Calculated properties

According to r²SCAN+D3(BJ), the (11-20) surface of SrLi4CTe (R3m) (10.6 Å film) (remark: doubtful: it includes the strain energy of another functional's geometry) has a surface energy of 0.43 J/m^2.